DFT results

Compound	Symmetry	Theory	Result
CrFeSi2	P2_1, No. 4	rSCAN	density of states within about 0.2 eV of the Fermi energy 0.558 states/eV per atom; spin polarization near the Fermi level -43.46 %; largest local magnetic moment (spin contribution) 1.146 μB
CrB-type CaSi	Cmcm, No. 63	PBE+D3(BJ)	density of states within about 0.2 eV of the Fermi energy 0.429 states/eV per atom